Computed values

optB88-vdW run on LaNi2Sn (#166) finished: average DOS within approximately ±0.2 eV of the Fermi level = 0.814 states/eV per atom, ⟨vF⟩ = 3.712 10⁵ m/s
HSE06+D3(BJ) run on Ge4S5Se3 (Pm) finished: formation energy = -0.32 eV per atom
HSE06 run on RbVI3 (#194), on the lattice of CsVI3 finished: largest single-site spin moment (m_max) = 2.819 μ_B; vs expt.: unstrained RbVI3 (P63/mmc): ordered moment 1.4 μB (for V, extrapolated to 0 K)
PBEsol run on In4GaAl3P8 (#115) finished: formation energy = -0.36 eV per atom
DD-PBE0 run on half-Heusler HfPtGe (F-43m), +2.4% uniaxial strain along [001] finished: calculated band gap = 1.32 eV
HSE06 run on TaVB4 (#71) finished: average DOS within approximately ±0.2 eV of the Fermi level = 0.287 states/eV per atom
HSE06 run on MoZn (P21/m) finished: average DOS within approximately ±0.2 eV of the Fermi level = 0.320 states/eV per atom, ⟨vF⟩ = 4.894 10⁵ m/s
PBEsol run on Ti3HfC2N2 (#65), on the lattice of Ti3NbC2N2 finished: room-temperature resistivity = 15.8 μΩ·cm